Na2Se (space group P-3m1) was studied in DFT (PBEsol) (remark: without LO-TO splitting), where its highest zone-center phonon equals 181 cm⁻¹.

Within DFT (PBEsol), CaTiF6 (space group C2/m) (remark: without LO-TO splitting) is found to have a highest zone-center phonon of 641 cm⁻¹.

Mo2N (space group R-3m) was studied in DFT (PBEsol) (remark: without LO-TO splitting), where its highest zone-center phonon equals 634 cm⁻¹.

Within DFT (PBEsol), ZrTiSi2 (space group Amm2) (remark: without LO-TO splitting) is found to have a highest zone-center phonon of 436 cm⁻¹.

Within MACE-MPA-0 (machine-learned potential), Bi2SO6 (space group Ccce) (remark: without LO-TO splitting) is found to have a highest zone-center phonon of 1048 cm⁻¹.

WHf3O8 (space group Immm) (at the lattice parameters of Ir3WO8) was studied in r2SCAN meta-GGA (remark: without LO-TO splitting), where its highest zone-center phonon equals 943 cm⁻¹.

AsSI (space group P21/m) was studied in MACE-MPA-0+D3(BJ) (machine-learned potential) (remark: without LO-TO splitting), where its highest zone-center phonon equals 313 cm⁻¹.

BiTeF (space group P63mc) (under biaxial strain of -2% in the (0001) plane) was studied in PET-MAD-S 1.6 (machine-learned potential) (remark: without LO-TO splitting), where its highest zone-center phonon equals 221 cm⁻¹.

TeO3 (space group Pnna) was studied in r2SCAN meta-GGA (remark: without LO-TO splitting), where its highest zone-center phonon equals 850 cm⁻¹.

Within DFT (PBEsol), LiCo2Si (space group Fm-3m) (remark: without LO-TO splitting) is found to have a highest zone-center phonon of 555 cm⁻¹.

Within HSE06 hybrid DFT, ZnCd3STe3 (space group R3m) (under biaxial strain of -1.5% in the (11-20) plane) (remark: without LO-TO splitting) is found to have a highest zone-center phonon of 276 cm⁻¹.

Zn6Zr (space group Fm-3m) was studied in MACE-MPA-0 (machine-learned potential) (remark: without LO-TO splitting), where its highest zone-center phonon equals 203 cm⁻¹.

Within rVV10, 1T-TaSe2 (space group P-3m1) (remark: without LO-TO splitting) is found to have a highest zone-center phonon of 251 cm⁻¹.

Within SevenNet-l3i5 (machine-learned potential), BaTeF6 (space group C2/m) (remark: without LO-TO splitting) is found to have a highest zone-center phonon of 502 cm⁻¹.

Within DFT (PBEsol), ordered In0.5Ga0.5As (space group P3m1) (remark: without LO-TO splitting) is found to have a highest zone-center phonon of 257 cm⁻¹.

CaAg3Al2 (space group Cmmm) was studied in PET-OMAD-S (machine-learned potential) (remark: without LO-TO splitting), where its highest zone-center phonon equals 382 cm⁻¹.

Within PET-MAD-S 1.6 (machine-learned potential), Sc2Rh6B (space group Fm-3m) (remark: without LO-TO splitting) is found to have a highest zone-center phonon of 611 cm⁻¹.

ordered ZnCl1.5Br0.5 (space group Pmm2) was studied in DFT-LDA (remark: without LO-TO splitting), where its highest zone-center phonon equals 327 cm⁻¹.

Cd4ZnSSe4 (space group Imm2) ([100], [010] shear strain component = +3%) was studied in r2SCAN meta-GGA (remark: without LO-TO splitting), where its highest zone-center phonon equals 270 cm⁻¹.

TiAgCuFr2Se4 (space group C222) was studied in HISS+SOC (remark: without LO-TO splitting), where its highest zone-center phonon equals 346 cm⁻¹.

SnNi (space group P63/mmc) (at the lattice parameters of IrSn) was studied in r2SCAN meta-GGA (remark: without LO-TO splitting), where its highest zone-center phonon equals 161 cm⁻¹.

Within rVV10, ReNb2ZrS8 (space group P3m1) (remark: without LO-TO splitting) is found to have a highest zone-center phonon of 380 cm⁻¹.

Ta2Cr2C3 (space group C2/m) (under biaxial strain of +3% in the (010) plane) was studied in r2SCAN meta-GGA (remark: without LO-TO splitting), where its highest zone-center phonon equals 693 cm⁻¹.

YRhC2 (space group Amm2) (-2% uniaxial strain along [010]) was studied in HSE06 hybrid DFT (remark: without LO-TO splitting), where its highest zone-center phonon equals 1505 cm⁻¹.

CuSiO3 (space group Pmma) (under biaxial strain of +1% in the (001) plane) was studied in SevenNet-0+D3(BJ) (machine-learned potential) (remark: not the ground state; without LO-TO splitting), where its highest zone-center phonon equals 903 cm⁻¹.

Within r2SCAN meta-GGA, ZnPd5As (space group P4/mmm) (remark: without LO-TO splitting) is found to have a highest zone-center phonon of 238 cm⁻¹.

Al2CuNiCo (space group P3m1) was studied in HISS (remark: without LO-TO splitting), where its highest zone-center phonon equals 396 cm⁻¹.

Ba2ZnO2Cl2 (space group C2/m) was studied in SevenNet-l3i5 (machine-learned potential) (remark: without LO-TO splitting), where its highest zone-center phonon equals 706 cm⁻¹.

BiSb3O8 (space group C2) ((001) biaxial strain, ε_∥ = +3%, ε_⊥ = 0) was studied in r2SCAN meta-GGA (remark: without LO-TO splitting), where its highest zone-center phonon equals 754 cm⁻¹.

KB3S5 (space group P1) (+1.2% [010] uniaxial strain) was studied in HSE06 hybrid DFT (remark: without LO-TO splitting), where its highest zone-center phonon equals 986 cm⁻¹.

Al2GaSb3 (space group I-4m2) (under an applied pressure of 0.5 GPa) was studied in r2SCAN meta-GGA (remark: without LO-TO splitting), where its highest zone-center phonon equals 344 cm⁻¹.

Within r2SCAN meta-GGA, ZnAuNiSr (space group R3m) (at the lattice parameters of SrNiCuZn) (remark: without LO-TO splitting) is found to have a highest zone-center phonon of 251 cm⁻¹.